{"compound": "Hf4CN3", "space_group": "P4/mmm", "method": "r²SCAN", "lattice constant a [Å]": 3.221, "c-axis lattice parameter [Å]": 9.110, "ρ [g/cm3]": 13.49, "mean nearest-neighbour (NN) spacing [Å]": 2.253, "separation of the closest pair of atoms [Å]": 2.244}
{"compound": "Mg2YAg", "space_group": "Cmcm", "system": "Ti replacing Y, 1 in every 8 substituted", "method": "r²SCAN", "lattice constant a [Å]": 4.082, "unit cell dimension b [Å]": 10.73, "c-axis lattice parameter [Å]": 8.396, "average distance from the dopant site to its 13 nearest neighbors [Å]": 3.269, "volume change per atom [%]": -1.462}
{"compound": "K2Li4AsSb", "space_group": "Pmm2", "system": "Ba replacing K (site 2 of 2), 1 in every 8 substituted", "method": "r²SCAN", "lattice constant a [Å]": 4.622, "average distance from the dopant site to its 12 nearest neighbors [Å]": 3.632, "volume change per atom [%]": 0.658}
{"compound": "LiAgAl2Se4", "space_group": "I-4", "system": "Sn replacing Al (site 2 of 2), 1 in every 8 substituted", "method": "r²SCAN", "lattice constant a [Å]": 5.965, "c-axis lattice parameter [Å]": 11.04, "average distance from the dopant site to its 4 nearest neighbors [Å]": 2.698, "volume change per atom [%]": 2.765}
{"compound": "Ag3Cu3P2S8", "space_group": "P1", "system": "Co replacing Cu (site 2 of 3), 1 in every 6 substituted", "method": "r²SCAN", "lattice constant a [Å]": 6.234, "unit cell dimension b [Å]": 6.343, "c-axis lattice parameter [Å]": 7.750, "average distance from the dopant site to its 4 nearest neighbors [Å]": 2.292, "volume change per atom [%]": -0.231}
{"compound": "PbTe3", "space_group": "P4/nmm", "system": "P replacing Te (next to 6 Te), 1 in every 24 substituted", "method": "r²SCAN", "remark": "doubtful: the k-mesh, or the interpolation on it, may be too coarse", "lattice constant a [Å]": 4.574, "c-axis lattice parameter [Å]": 12.79, "average distance from the dopant site to its 6 nearest neighbors [Å]": 3.017}
{"compound": "RuIr", "space_group": "Cm", "method": "r²SCAN", "lattice constant a [Å]": 16.57, "unit cell dimension b [Å]": 2.721, "c-axis lattice parameter [Å]": 6.397}
{"compound": "Zr3Rh2NiGa3", "space_group": "P-62m", "method": "r²SCAN", "lattice constant a [Å]": 7.152, "c-axis lattice parameter [Å]": 3.343, "ρ [g/cm3]": 8.379, "mean nearest-neighbour (NN) spacing [Å]": 2.623, "separation of the closest pair of atoms [Å]": 2.482}
{"compound": "GaB4P5", "space_group": "Imm2", "system": "Ge substituting for B (site 1 of 2), 1 in 12", "method": "r²SCAN", "lattice constant a [Å]": 3.363, "unit cell dimension b [Å]": 17.06, "c-axis lattice parameter [Å]": 4.741, "average distance from the dopant site to its 4 nearest neighbors [Å]": 2.280, "volume change per atom [%]": 3.492}
{"compound": "Ti5Mo5Ge3Si3", "space_group": "Cm", "method": "r²SCAN", "lattice constant a [Å]": 9.103, "unit cell dimension b [Å]": 9.089, "c-axis lattice parameter [Å]": 7.369}
{"compound": "ScAgZn2", "space_group": "Fm-3m", "method": "r²SCAN", "lattice constant a [Å]": 6.398}
{"compound": "CdP2", "space_group": "Pna21", "system": "Mn replacing P (site 2 of 2), 1 in every 16 substituted", "method": "r²SCAN", "lattice constant a [Å]": 9.874, "unit cell dimension b [Å]": 5.488, "c-axis lattice parameter [Å]": 5.195, "average distance from the dopant site to its 2 nearest neighbors [Å]": 2.253, "volume change per atom [%]": 0.144}